DFT results

When a vacant O site at the (100)-oriented 180° domain wall in tetragonal-phase BaTiO₃ (a, b lattice-matched to SrTiO₃, defect charge +2 e, position (0.5, 0, 0.5) in fractions of the non-polar parent unit cell, 1 defect/65 Å² of domain wall, wall constrained to stay flat while moving) is calculated with PBEsol on r2SCAN+rVV10 geometries (remark: not checked against measurements; uncorrected for its images' field, which can attract the wall), the barrier to the wall stepping through the defect in the more favourable direction is 0.310 eV, the harder-direction activation barrier for a domain-wall step across the defect is 0.310 eV, the overall barrier to wall passage through the defect, lower-barrier direction is 0.312 eV and the overall activation energy for the domain wall to cross the defect, harder direction is 0.313 eV. When Ta dopant on the Hf site at the 180° (010) domain wall in orthorhombic Pca2_1 Hf₀.₅Zr₀.₅O₂ (wall propagation by O passage through the cation plane, tetragonal mode flipped with zero polar-layer shift (local Pbca stacking), (001)-layered cations, defect charge +1, located at (0, 0, 0) of the nonpolar prototype cell, areal defect density 1/(53 Å²)) is calculated with r2SCAN+rVV10 (remark: not checked against measurements; uncorrected for its images' field, which can attract the wall), the barrier to the wall stepping through the defect in the more favourable direction is 0.838 eV, the harder-direction activation barrier for a domain-wall step across the defect is 0.844 eV, the overall barrier to wall passage through the defect, lower-barrier direction is 0.874 eV and the overall activation energy for the domain wall to cross the defect, harder direction is 0.875 eV. We ran PBEsol on r2SCAN+rVV10 geometries on Nb_Ti substitutional defect at the 180° DW on (100) in tetragonal PbTiO₃ (a, b lattice-matched to SrTiO₃, defect charge +1 e, position (0.5, 0.5, 0.5) in fractions of the non-polar parent unit cell, 1 defect/145 Å² of domain wall, wall constrained to stay flat while moving) (remark: not checked against measurements; uncorrected for its images' field, which can attract the wall) and found that its barrier to the wall stepping through the defect in the more favourable direction is 0.719 eV, its harder-direction activation barrier for a domain-wall step across the defect is 0.719 eV, its overall barrier to wall passage through the defect, lower-barrier direction is 0.787 eV and its overall activation energy for the domain wall to cross the defect, harder direction is 0.787 eV. We ran r2SCAN on r2SCAN+rVV10 geometries on wz-AlN with V_N at the 180° DW on (21-30) (IDB* with kinks 2.5 u.c. apart, migration step = shift of the existing kinks, q = +3, A_wall = 82 Å² per defect) (remark: not checked against measurements; one structure has almost no gap; uncorrected for its images' field, which can attract the wall) and found that its barrier to the wall stepping through the defect in the more favourable direction is 0.570 eV, its harder-direction activation barrier for a domain-wall step across the defect is 0.581 eV, its overall barrier to wall passage through the defect, lower-barrier direction is 1.593 eV and its overall activation energy for the domain wall to cross the defect, harder direction is 2.052 eV. We ran r2SCAN on r2SCAN+rVV10 geometries on Nd in place of Hf at the 180° domain wall on (010) in polar orthorhombic (Pca21) Hf0.5Zr0.5O2 (with the tetragonal pattern reversed and the polar layers in register, which is locally Pbca, cations ordered in planes that alternate along c, charge -1, defect at (0, 0, 0) of the non-polar parent's cell, one defect per 53 Å² of wall, wall moving with oxygen crossing the cation plane) (remark: not checked against measurements; uncorrected for its images' field, which can attract the wall) and found that its barrier to the wall stepping through the defect in the more favourable direction is 0.831 eV, its harder-direction activation barrier for a domain-wall step across the defect is 0.898 eV, its overall barrier to wall passage through the defect, lower-barrier direction is 0.861 eV and its overall activation energy for the domain wall to cross the defect, harder direction is 0.928 eV. When a vacancy on the O sublattice at the 180° ferroelectric domain wall on (010) in polar orthorhombic (Pca2₁) Hf₀.₅Zr₀.₅O₂ (opposite sign of tetragonal distortion in the two domains, no polar-layer offset, local Pbca structure, cations layered along [001], defect of charge +2 at fractional coordinates (0.25, 0.25, 0.25) of the paraelectric parent, 4-coordinated oxygen site, wall area 53 Å² per defect, oxygen crosses the cation plane as the wall moves) is calculated with r2SCAN on r2SCAN+rVV10 geometries (remark: not checked against measurements; uncorrected for its images' field, which can attract the wall), the barrier to the wall stepping through the defect in the more favourable direction is 1.267 eV, the harder-direction activation barrier for a domain-wall step across the defect is 1.289 eV, the overall barrier to wall passage through the defect, lower-barrier direction is 1.284 eV and the overall activation energy for the domain wall to cross the defect, harder direction is 1.354 eV. When N-bonded H_i⁺ at the (10-10) 180° domain wall in w-GaN (zigzag IDB*, defect charge +1 e, 1 defect/99 Å² of domain wall, wall constrained to stay flat while moving) is calculated with PBEsol on r2SCAN+rVV10 geometries (remark: not checked against measurements; uncorrected for its images' field, which can attract the wall), the barrier to the wall stepping through the defect in the more favourable direction is 2.575 eV, the harder-direction activation barrier for a domain-wall step across the defect is 3.240 eV, the overall barrier to wall passage through the defect, lower-barrier direction is 3.910 eV and the overall activation energy for the domain wall to cross the defect, harder direction is 3.974 eV. We ran HSE06 on r2SCAN+rVV10 geometries on N dopant on the O site at the 180° (010) domain wall in orthorhombic Pca2_1 Hf₀.₅Zr₀.₅O₂ (with the tetragonal pattern reversed and the polar layers in register, which is locally Pbca, cations ordered in planes that alternate along c, at +1% biaxial strain across the polar axis, charge -1, defect at (0.25, 0.75, 0.25) of the non-polar parent's cell, 3-fold O site, one defect per 53 Å² of wall, wall moving with oxygen crossing the cation plane) (remark: not checked against measurements; uncorrected for its images' field, which can attract the wall) and found that its barrier to the wall stepping through the defect in the more favourable direction is 0.898 eV, its harder-direction activation barrier for a domain-wall step across the defect is 0.965 eV, its overall barrier to wall passage through the defect, lower-barrier direction is 0.963 eV and its overall activation energy for the domain wall to cross the defect, harder direction is 1.003 eV.